DFT results

| formula | space group | system | method | remark | lowest zone-center optical phonon frequency (negative if imaginary) [1/cm] |
|---|---|---|---|---|---|
| trigonal FeCo$_{9}$Pd$_{2}$ | P3m1 | - | DFT (r2SCAN) | - | -37.63 |
| Rb3TaSe4 | I-43m | - | DFT-PBEsol | - | 36.77 |
| tetragonal MoPt$_{7}$ | I4/mmm | - | GFN1-xTB (tight binding) | - | -77.59 |
| rhombohedral AgCu$_{2}$In$_{4}$ | R$\bar{3}$m | - | PET-OMat-S (machine-learned potential) | - | 52.76 |
| K2LiMoO3F3 | R3 | - | PET-OMat-S (machine-learned potential) | - | 72.41 |
| rhombohedral In$_{2}$B$_{2}$Al$_{3}$P$_{7}$ | R3m | - | PET-OMat-S+D3(BJ) (machine-learned potential) | - | 36.67 |
| hexagonal KHfCl$_{3}$ | P6$_{3}$/mmc | - | PET-OMat-S (machine-learned potential) | - | -34.56 |
| hexagonal ScZn$_{5}$ | P6/mmm | - | MACE-MPA-0 (machine-learned potential) | - | 32.44 |
| Si6H12N3OP | R3m | - | rVV10 | - | 26.28 |
| tetragonal TiPt$_{7}$ | I4/mmm | - | PET-OMat-S (machine-learned potential) | - | 77.33 |
| rhombohedral Nb$_{4}$PbC$_{2}$ | R$\bar{3}$m | - | DFT-PBEsol | - | 38.19 |
| orthorhombic Sc$_{2}$Ni$_{2}$Ge$_{3}$ | Cmcm | - | DFT-PBEsol | - | 67.96 |
| rhombohedral NaAlS$_{2}$ | R$\bar{3}$m | - | PBEsol+U | - | -103.5 |
| orthorhombic Ti$_{3}$ZrC$_{3}$ | Cmcm | - | MACE-MPA-0 (machine-learned potential) | - | 141.0 |
| cubic TbPtAs | F$\bar{4}$3m | - | BEEF-vdW | - | 98.22 |
| tetragonal Nb$_{2}$MoPt | P4/mmm | - | PET-MAD-S 1.6 (machine-learned potential) | - | 98.24 |
| rhombohedral ordered BaS$_{0.25}$Se$_{0.75}$ | R$\bar{3}$m | - | PET-MAD-S 1.6 (machine-learned potential) | - | 48.65 |
| RuCoGe2Si2 | No. 166 | - | SevenNet-l3i5 (machine-learned potential) | - | 110.2 |
| tetragonal Gd$_{2}$Ag$_{2}$In | P4/mbm | - | HSEsol | - | 53.93 |
| tetragonal Ti$_{5}$Co$_{4}$Pt | P4/mmm | - | SevenNet-l3i5 (machine-learned potential) | - | 38.23 |
| triclinic C$_{10}$H$_{6}$Cl$_{2}$N$_{2}$S$_{2}$ | P$\bar{1}$ | pressurized to 4 GPa | rVV10 | - | 76.10 |
| Mn2RuGa | P4/mmm | - | DFT-PBEsol | not the ground state | 114.0 |
| orthorhombic CoNiAg$_{6}$ | Cmmm | - | EAM (force field) | - | -64.31 |
| tetragonal Pu$_{3}$Si$_{2}$ | P4/mbm | - | PET-OMat-S (machine-learned potential) | - | 32.32 |